Calculated properties

Calculations on solid Al(C3H9As)Cl3 (C3H9As has SMILES C[As](C)C) (molecular crystal, space group P21/m, 2 formula units per primitive cell, hypothetical packing copied from the Ga analogue) with PBE0-D4//rev-vdW-DF2 (remark: the same calculation in rev-vdW-DF2 missed its lab check on differences between like compounds) yield a static sublimation energy (no vibrations) of 106.2 kJ/mol, a sublimation enthalpy at 298 K of 100.9 kJ/mol and a D4 dispersion part of the static sublimation energy of 84.1 kJ/mol.